KErMo2O8 in Pbcn
functional: r2SCAN shifted to the HSE06 gap
long-wavelength refractive index: 1.95
high-frequency dielectric constant ε∞: 3.79
index of refraction at 589 nm: 1.99
optical anisotropy Δn in the long-wavelength limit: 0.018
589 nm birefringence: 0.016
Abbe's number: 29
observed: refractive index = 1.877 (at 589 nm)

C7H16N2O4 in P21
functional: r2SCAN+rVV10 shifted to the HSE06 gap
long-wavelength refractive index: 1.56
high-frequency dielectric constant ε∞: 2.43
index of refraction at 589 nm: 1.57
optical anisotropy Δn in the long-wavelength limit: 0.031
589 nm birefringence: 0.033
Abbe's number: 66

TmSrIO6 in P-31c
functional: r2SCAN shifted to the HSE06 gap
long-wavelength refractive index: 1.77
high-frequency dielectric constant ε∞: 3.13
index of refraction at 589 nm: 1.79
optical anisotropy Δn in the long-wavelength limit: 0.064
589 nm birefringence: 0.068
Abbe's number: 47

Fe3VP4O16 in Pm
functional: r2SCAN+U shifted to the HSE06 gap
long-wavelength refractive index: 1.85
high-frequency dielectric constant ε∞: 3.43
index of refraction at 589 nm: 1.93
optical anisotropy Δn in the long-wavelength limit: 0.057
589 nm birefringence: 0.042
direct-transition absorption onset at α = 1 × 10⁴ cm⁻¹: 2.49 eV